According to r2SCAN, Sb2O2(Se2O5)(SeO3)2 (space group Pc) has a mean Bader basin volume (Sb) of 8.9 Å³, a mean Bader basin volume (Se) of 14.3 Å³ and a mean Bader basin volume (O) of 14.8 Å³. According to r2SCAN+rVV10, La4PtAsS2 (space group P2/m) has a volume of 27.0 Å³ per atom. According to r2SCAN+rVV10, SrCuBiAs (space group P4/nmm) has a colour CIELAB (L*) of 75, a colour CIELAB (a*) of 6, a colour CIELAB (b*) of 30 and a colour CIELAB (C*) of 31. At the r2SCAN level, ThCo2Ge2 (space group I4/mmm) shows a theoretical band gap with spin-orbit coupling of 0.00 eV. At the r2SCAN+rVV10 level, Na4EuSi2Se6 (space group C2) shows an electrons per atom (filled shells, Eu 5d) of 1.3, an electrons per atom (filled shells, Eu 4f) of 7.0, a band centre from the valence band top (filled shells, Eu 4f) of -0.05 eV, an electrons per atom (filled shells, Si 3p) of 2.4, an electrons per atom (filled shells, Se 4p) of 4.8 and a band centre from the valence band top (filled shells, Se 4p) of -3.85 eV. According to r2SCAN shifted to the HSE06 gap, Sc2O2Se (space group I4/mmm) has a theoretical onset above band gap of 1.18 eV, an onset of direct absorption at 10 per μm of 3.34 eV, a direct absorption at 589 nm of 0.00 per μm and an efficiency of an ideal solar cell 0.5 μm thick by direct absorption of 2.0 %. According to HSE06, Y4GeS3 (space group R-3m) has a theoretical band gap of 0.00 eV. According to r2SCAN, Mg5Au3Sn (space group P6_3/mcm) has a width of hyperbolic range of 0.00 eV and a mean interband ε2 from 800 to 2500 nm of 73. According to r2SCAN+rVV10, Sr8As5I (space group I-4) has a nearest neighbours (Sr–As) of 3.06 Å and a nearest neighbours (Sr–I) of 3.34 Å. According to r2SCAN, Cs3Rb2PuO6 (space group C2/m) has a sizes of spin moments (with spin-orbit coupling, Pu) of 1.11 μB and a net spin moment (with spin-orbit coupling) of 0.96 μB per formula unit. According to r2SCAN+rVV10 shifted to the HSE06 gap, Ba3U2SnS9 (space group P-3m1) has a refractive index at long wavelengths of 3.45, an electronic permittivity of 11.9, a refractive index at 589 nm of 1.94, a birefringence at long wavelengths of 0.383, a birefringence at 589 nm of 0.193 and an onset of direct absorption at 1 per μm of 1.24 eV. According to r2SCAN, KGd2AgS4 (space group Cmcm) has a Neel temperature of 6.1 K, a mean field temperature of 11 K, a Curie Weiss temperature of -16 K, a magnon bandwidth of 0.97 meV, a fastest magnon speed of 0.48 km/s and a slowest magnon speed of 0.13 km/s. According to r2SCAN, TaNbGe (space group Pnma) (remark: metallic, and in good metals electrons carry most of the heat) has a bulk over shear modulus of 1.88, a longitudinal sound speed of 5.48 km/s, a transverse sound speed of 3.06 km/s, a mean sound speed of 3.41 km/s, a Debye temperature of 394 K and a minimum lattice thermal conductivity of 0.98 W/(m K). At the r2SCAN level, CaAc2B10O19 (space group C2) shows a theoretical band gap of 6.39 eV. At the r2SCAN level, MgNiPdAl (space group F-43m) shows a reflectance (450 nm) of 45 %, a reflectance (550 nm) of 45 %, a reflectance (633 nm) of 54 % and a reflectance (650 nm) of 57 %. According to r2SCAN, Cu4O(PO4)2 (space group Pnma) has a nearest neighbours (P–O) of 1.50 Å and a nearest neighbours (Cu–O) of 1.85 Å.